Calculated properties

With DFT-r2SCAN, we obtain for Na substituting for Ta (6-fold site) in ε-tantalum(III) nitride [No. 189] (1 in 18) a density of states within about 0.4 eV of the Fermi energy of 0.166 states/eV per atom.
Calculations on a neutral Fe vacancy defect in LiMgFeO3 [No. 5] (36-atom cell) with DFT-r2SCAN yield an average displacement of first-nearest-neighbor atoms away from the defect site of 0.167 angstrom and a largest displacement magnitude among host-lattice atoms of 0.244 angstrom.
Calculations on the (100) facet of TiTaMo4 [No. 65] (4.4 Å film) with PET-OMAD-S (machine-learned potential) yield a surface energy per unit area of 2.7 J/m^2.
With PET-MAD-S 1.6 (machine-learned potential), we obtain for the (10-10) facet of Pt3Cu [No. 166] (6.3 Å film) a surface energy per unit area of 2.0 J/m^2.